First-principles data

## cubic ScIrCoGa (F-43m, No. 216)
HSE06 results
volume: 14 Å³/atom

## Ba2Rh4Ge2AsP (Amm2)
HSE06 results
density of states within about 0.4 eV of the Fermi level: 0.329 states/eV per atom
shear modulus (Hill average): 47.53 GPa
Young's modulus (Hill average): 119.3 GPa
highest zone-centre vibration of the computed cell: 354.1 cm⁻¹
Poisson's ratio (Hill average): 0.255
longitudinal speed of sound in a polycrystal: 4.418 km/s